| Formula | Symmetry | System | Functional | V/N [Å³/atom] |
|---|---|---|---|---|
| MgCu<sub>2</sub>ZnO<sub>4</sub> | #25 | ordering with Pmm2 symmetry, 67% of pairs unlike | SevenNet-l3i5 (machine-learned potential) | 11.3 |